Simulation summary

| Formula | Symmetry | Theory | Adsorption energy of OOH calculated with the r²SCAN functional [eV] |
|---|---|---|---|
| monoclinic Ni<sub>11</sub>Pt<sub>20</sub>Cu<sub>4</sub>Au<sub>4</sub>Zn<sub>3</sub>(001) surface | #12 | r2SCAN | 4.46 |